Computed values

With r²SCAN+rVV10 with HSE06 band edges, we obtain for Ti2CCl2/1L MoS2 (remark: this method failed a lab check: a barrier's change between two contacts, against spectra) an n-type SBH of 0.562 eV and a p-type SBH of 1.515 eV. Calculations on Ge with an amorphous Y0.8Al0.2O1.5 overlayer with r²SCAN with hybrid band edges (remark: a learned potential made the glass; this method failed its lab check) yield a conduction-band offset ΔEc (Y0.8Al0.2O1.5 relative to Ge) of 2.698 eV and a valence-band offset ΔEv (hole barrier) of 2.779 eV. Calculations on amorphous Lu2O3 on Ga2AsSb with r²SCAN with hybrid band edges (remark: a learned potential made the glass; this method failed its lab check) yield a conduction-band offset ΔEc (Lu2O3 relative to Ga2AsSb) of 2.14 eV and a valence-band offset ΔEv (hole barrier) of 2.95 eV. With r²SCAN with HSE06 band edges, we obtain for the RuGa/Ge(110) interface (remark: this method failed its lab check) an n-type SBH of 0.58 eV and a p-type SBH of 0.07 eV.